Simulation summary

Formula & Symmetry & System & Theory & Remark & Result \\
\hline
Ru & P63/mmc & adsorbed atomic Cl on the (0001) surface, unreconstructed, with the B step (close-packed, with a triangular microfacet), on the vicinal (01-19) surface with terraces 10.5 Å wide on average, between A and B steps in turn, one Cl per 8.1 Å of step, with Cl at the step, bonded to 1 Ru of the step's edge and 1 Ru of the terrace & DFT-PBEsol & not checked against measurements; on a coarse k-mesh; may be a saddle & relative energy (lowest-energy step site set to zero) 0.63 eV \\
polar Pca2₁ HfO$_2$ with cation-site fractions of 6.25% Al and 6.25% Ta & - & (001) film at -2% biaxial strain, one quasi-random Hf28Al2Ta2O64 cell & DFT (LDA) & not checked against measurements & ⟨ε^S⟩, static relative permittivity 20.4; through-thickness static dielectric constant at fixed strain 21.0; average ion-clamped dielectric constant ε$_∞$ 5.17; long-axis (a) static dielectric constant, strain-clamped 18.2; static relative permittivity ε$_r$ along the b axis at constant strain 22.1; polar-axis (c) static dielectric constant, strain-clamped 21.0 \\
bulk HfF4 & C2/c & etch reaction HfF4(s) + 2 CH3OH(g) → HfF2(OCH3)2(g) + 2 HF(g) & rev-vdW-DF2//r²SCAN+rVV10 & only r2SCAN+rVV10 has a lab check's verdict & energy of the overall reaction per atom removed 2.73 eV \\
reaction Ti(N(CH3)2)2(NH2)* → Ti(N(CH3)2)2* + NH2* on N/Ti-terminated TiN(100) & - & - & r²SCAN+rVV10//rev-vdW-DF2 & this method puts whole depositions too far uphill & ΔE$_r$ (each adsorbed species calculated separately) 0.97 eV \\